According to binary-encounter-Bethe (BEB) theory on G0W0 levels//ωB97X-D3(BJ), gaseous SnCl(NMe2)2 (name: chlorobis(dimethylamido)tin) (remark: not checked against measurements) has a total electron-impact ionization cross section at 8 eV of 0.0287 Å², a total electron-impact ionization cross section at 10 eV of 0.680 Å², a total electron-impact ionization cross section at 12 eV of 1.84 Å², a total electron-impact ionization cross section at 15 eV of 4.64 Å², a total electron-impact ionization cross section at 20 eV of 10.4 Å² and a total electron-impact ionization cross section at 30 eV of 18.3 Å².
At the binary-encounter-Bethe (BEB) theory on G0W0 levels//ωB97X-D3(BJ) level, gaseous HfCpBr2 (name: dibromo(cyclopentadienyl)hafnium) (remark: not checked against measurements) shows a total electron-impact ionization cross section at 8 eV of 0.234 Å², a total electron-impact ionization cross section at 10 eV of 0.661 Å², a total electron-impact ionization cross section at 12 eV of 2.36 Å², a total electron-impact ionization cross section at 15 eV of 6.12 Å², a total electron-impact ionization cross section at 20 eV of 11.9 Å² and a total electron-impact ionization cross section at 30 eV of 19.4 Å².
According to binary-encounter-Bethe (BEB) theory on G0W0 levels//ωB97X-D3(BJ), gaseous Mo(CO)2(PMe3) (name: dicarbonyl(trimethylphosphine)molybdenum) (remark: not checked against measurements) has a total electron-impact ionization cross section at 8 eV of 0.769 Å², a total electron-impact ionization cross section at 10 eV of 2.21 Å², a total electron-impact ionization cross section at 12 eV of 3.70 Å², a total electron-impact ionization cross section at 15 eV of 6.69 Å², a total electron-impact ionization cross section at 20 eV of 12.8 Å² and a total electron-impact ionization cross section at 30 eV of 21.0 Å².
At the binary-encounter-Bethe (BEB) theory on Hartree-Fock orbitals with an ωB97M-V threshold level, gaseous La(SiMe3)Cl2 (name: dichloro(trimethylsilyl)lanthanum) (remark: not checked against measurements) shows a total electron-impact ionization cross section at 8 eV of 0.0972 Å², a total electron-impact ionization cross section at 10 eV of 0.798 Å², a total electron-impact ionization cross section at 12 eV of 1.49 Å², a total electron-impact ionization cross section at 15 eV of 4.44 Å², a total electron-impact ionization cross section at 20 eV of 9.99 Å² and a total electron-impact ionization cross section at 30 eV of 17.1 Å².
At the binary-encounter-Bethe (BEB) theory on G0W0 levels//ωB97X-D3(BJ) level, gaseous Sn(NEtMe)3 (name: tris(ethylmethylamido)tin) (remark: not checked against measurements) shows a total electron-impact ionization cross section at 8 eV of 0.246 Å², a total electron-impact ionization cross section at 10 eV of 1.50 Å², a total electron-impact ionization cross section at 12 eV of 3.07 Å², a total electron-impact ionization cross section at 15 eV of 7.16 Å², a total electron-impact ionization cross section at 20 eV of 16.1 Å² and a total electron-impact ionization cross section at 30 eV of 28.7 Å².
According to binary-encounter-Bethe (BEB) theory on G0W0 levels//ωB97X-D3(BJ), gaseous Ni(MeCp) (name: (methylcyclopentadienyl)nickel) (remark: not checked against measurements) has a total electron-impact ionization cross section at 8 eV of 0.217 Å², a total electron-impact ionization cross section at 10 eV of 1.01 Å², a total electron-impact ionization cross section at 12 eV of 1.95 Å², a total electron-impact ionization cross section at 15 eV of 4.03 Å², a total electron-impact ionization cross section at 20 eV of 7.97 Å² and a total electron-impact ionization cross section at 30 eV of 13.7 Å².
At the binary-encounter-Bethe (BEB) theory on G0W0 levels//ωB97X-D3(BJ) level, gaseous SrCl (name: strontium monochloride) (remark: not checked against measurements) shows a total electron-impact ionization cross section at 8 eV of 1.40 Å², a total electron-impact ionization cross section at 10 eV of 2.35 Å², a total electron-impact ionization cross section at 12 eV of 3.60 Å², a total electron-impact ionization cross section at 15 eV of 5.39 Å², a total electron-impact ionization cross section at 20 eV of 7.28 Å² and a total electron-impact ionization cross section at 30 eV of 8.94 Å².
According to binary-encounter-Bethe (BEB) theory on G0W0 levels//ωB97X-D3(BJ), gaseous Sn(vinyl) (name: vinyltin) (remark: not checked against measurements) has a total electron-impact ionization cross section at 8 eV of 0.417 Å², a total electron-impact ionization cross section at 10 eV of 1.20 Å², a total electron-impact ionization cross section at 12 eV of 2.30 Å², a total electron-impact ionization cross section at 15 eV of 3.85 Å², a total electron-impact ionization cross section at 20 eV of 6.21 Å² and a total electron-impact ionization cross section at 30 eV of 8.98 Å².